LaPtAuAl5 (space group Imm2) was studied in r²SCAN, where its zz component of the La electric-field-gradient tensor in its principal axis system equals 14.5 ×10²¹ V/m², its La quadrupolar asymmetry parameter ηQ equals 0.05, its size of the La NMR quadrupolar coupling CQ equals 72.0 MHz and its La NQR frequency ν_NQR (highest line) equals 15.4 MHz. Within r²SCAN, ZnScRhO₄ (space group No. 74) is found to have a zz component of the Zn electric-field-gradient tensor in its principal axis system of -2.59 ×10²¹ V/m², a Zn quadrupolar asymmetry parameter ηQ of 0.84, a size of the Zn NMR quadrupolar coupling CQ of 7.65 MHz, a Zn NQR frequency ν_NQR (highest line) of 2.08 MHz, a zz component of the Sc electric-field-gradient tensor in its principal axis system of 1.35 ×10²¹ V/m² and a Sc quadrupolar asymmetry parameter ηQ of 0.88. Within r²SCAN, Sr2Au2Sn (space group Immm) is found to have a zz component of the Sr electric-field-gradient tensor in its principal axis system of 3.54 ×10²¹ V/m², a Sr quadrupolar asymmetry parameter ηQ of 0.17, a size of the Sr NMR quadrupolar coupling CQ of 26.1 MHz, a Sr NQR frequency ν_NQR (highest line) of 4.35 MHz, a zz component of the Sn electric-field-gradient tensor in its principal axis system of -14.2 ×10²¹ V/m² and a Sn quadrupolar asymmetry parameter ηQ of 0.17. Within r²SCAN, VCoPd (space group No. 12) is found to have a zz component of the V electric-field-gradient tensor in its principal axis system of 1.40 ×10²¹ V/m², a V quadrupolar asymmetry parameter ηQ of 0.04, a size of the V NMR quadrupolar coupling CQ of 1.76 MHz, a V NQR frequency ν_NQR (highest line) of 0.377 MHz, a zz component of the Co electric-field-gradient tensor in its principal axis system of -1.02 ×10²¹ V/m² and a Co quadrupolar asymmetry parameter ηQ of 0.65.